{"formula": "orthorhombic ZnNi4O6", "sg": "Cmcm", "xc": "r²SCAN", "density ρ [g/cc]": 6.55, "E_hull (compound itself excluded from the hull) [meV/atom]": 80, "cohesive energy per atom [eV atom⁻¹]": 4.53, "N(EF) [per eV per atom]": 0.18}
{"formula": "orthorhombic CaMgB4", "sg": "Cmmm", "xc": "r²SCAN", "density ρ [g/cc]": 2.70, "E_hull (compound itself excluded from the hull) [meV/atom]": 190, "cohesive energy per atom [eV atom⁻¹]": 4.96, "N(EF) [per eV per atom]": 0.21}
{"formula": "trigonal GaAl5Sb6", "sg": "P31m", "xc": "r2SCAN+rVV10", "density ρ [g/cc]": 4.45, "E_hull (compound itself excluded from the hull) [meV/atom]": 10, "cohesive energy per atom [eV atom⁻¹]": 3.43}
{"formula": "rhombohedral CsYTe2", "sg": "R-3m", "xc": "r2SCAN+rVV10", "density ρ [g/cc]": 5.09, "E_hull (compound itself excluded from the hull) [meV/atom]": -88, "cohesive energy per atom [eV atom⁻¹]": 4.20}
{"formula": "tetragonal ordered LiMg0.5Zn0.5As", "sg": "I-42d", "xc": "r²SCAN", "density ρ [g/cc]": 3.82, "E_hull (compound itself excluded from the hull) [meV/atom]": 14, "cohesive energy per atom [eV atom⁻¹]": 2.76}
{"formula": "Al26O38(O2)", "sg": "C2/m", "xc": "r²SCAN", "density ρ [g/cc]": 3.44, "E_hull (compound itself excluded from the hull) [meV/atom]": 53, "cohesive energy per atom [eV atom⁻¹]": 6.34}
{"formula": "cubic Ag3SO4", "sg": "Fm-3m", "xc": "r²SCAN", "density ρ [g/cc]": 6.33, "cohesive energy per atom [eV atom⁻¹]": 3.77}
{"formula": "TaO(BO3)", "sg": "Imma", "xc": "r2SCAN+rVV10", "density ρ [g/cc]": 5.42, "E_hull (compound itself excluded from the hull) [meV/atom]": 152, "cohesive energy per atom [eV atom⁻¹]": 7.18, "measured": "TaO(BO3) (behierite, I41/amd): density = 7.86 g/cm³"}
{"formula": "triclinic Fe15In(CO3)16", "sg": "P-1", "xc": "r2SCAN+U", "density ρ [g/cc]": 3.98, "E_hull (compound itself excluded from the hull) [meV/atom]": 21}
{"formula": "hexagonal Cs3Rb2AgP2", "sg": "P63/mmc", "xc": "r2SCAN+rVV10", "density ρ [g/cc]": 4.01, "E_hull (compound itself excluded from the hull) [meV/atom]": 13, "cohesive energy per atom [eV atom⁻¹]": 2.15}
{"formula": "tetragonal BaRuGe", "sg": "P4/nmm", "xc": "r2SCAN+rVV10", "density ρ [g/cc]": 6.82, "E_hull (compound itself excluded from the hull) [meV/atom]": 12, "cohesive energy per atom [eV atom⁻¹]": 4.83, "N(EF) [per eV per atom]": 0.41}
{"formula": "monoclinic Sr3Ta2O8", "sg": "C2/c", "xc": "r²SCAN", "density ρ [g/cc]": 6.29, "E_hull (compound itself excluded from the hull) [meV/atom]": 68, "cohesive energy per atom [eV atom⁻¹]": 6.63}
{"formula": "orthorhombic Ga2TiO5", "sg": "Pnma", "xc": "r²SCAN", "density ρ [g/cc]": 5.00, "E_hull (compound itself excluded from the hull) [meV/atom]": 47, "cohesive energy per atom [eV atom⁻¹]": 5.58}
{"formula": "trigonal Ni2MoO6", "sg": "P321", "xc": "r2SCAN+U", "density ρ [g/cc]": 5.76, "E_hull (compound itself excluded from the hull) [meV/atom]": 171}
{"formula": "orthorhombic RbKHfO2(O2)", "sg": "Pca21", "xc": "r²SCAN", "density ρ [g/cc]": 5.10, "E_hull (compound itself excluded from the hull) [meV/atom]": 41, "cohesive energy per atom [eV atom⁻¹]": 5.10}
{"formula": "CaF2", "sg": "Fm-3m", "xc": "r²SCAN", "density ρ [g/cc]": 3.22, "E_hull (compound itself excluded from the hull) [meV/atom]": -1359, "cohesive energy per atom [eV atom⁻¹]": 5.53, "measured": "density = 3.18 g/cm³ (CaF2 type), cohesive energy = 5.36 eV per atom (heats of formation)"}
{"formula": "CsCl-type MnNi", "xc": "r²SCAN", "density ρ [g/cc]": 7.57, "E_hull (compound itself excluded from the hull) [meV/atom]": -65, "cohesive energy per atom [eV atom⁻¹]": 4.22, "N(EF) [per eV per atom]": 0.49}
{"formula": "orthorhombic Li3Ta8Ir8Al3Sn5", "sg": "Pmm2", "xc": "GGA-PBEsol", "density ρ [g/cc]": 13.18, "E_hull (compound itself excluded from the hull) [meV/atom]": 15}
{"formula": "antiperovskite Ni3ZnN", "xc": "GGA-PBEsol", "density ρ [g/cc]": 8.31, "E_hull (compound itself excluded from the hull) [meV/atom]": -1, "N(EF) [per eV per atom]": 0.53}
{"formula": "Na3MoO5", "sg": "P4/nmm", "xc": "r2SCAN+U", "density ρ [g/cc]": 2.98, "E_hull (compound itself excluded from the hull) [meV/atom]": 121}
{"formula": "orthorhombic Ti2AlB2", "sg": "Cmmm", "xc": "r²SCAN", "density ρ [g/cc]": 4.23, "E_hull (compound itself excluded from the hull) [meV/atom]": 23, "cohesive energy per atom [eV atom⁻¹]": 5.88, "N(EF) [per eV per atom]": 0.33}
{"formula": "monoclinic SnHPO3", "sg": "Cc", "xc": "r2SCAN+rVV10", "density ρ [g/cc]": 3.94, "E_hull (compound itself excluded from the hull) [meV/atom]": 6, "cohesive energy per atom [eV atom⁻¹]": 4.65}
{"formula": "hexagonal CaCuBi", "sg": "P63/mmc", "xc": "r2SCAN+rVV10", "density ρ [g/cc]": 7.10, "cohesive energy per atom [eV atom⁻¹]": 3.54, "N(EF) [per eV per atom]": 0.03}
{"formula": "Sr2NiPdB2N2", "sg": "Pccm", "xc": "r²SCAN", "density ρ [g/cc]": 5.80, "E_hull (compound itself excluded from the hull) [meV/atom]": 39, "cohesive energy per atom [eV atom⁻¹]": 5.19, "N(EF) [per eV per atom]": 0.09}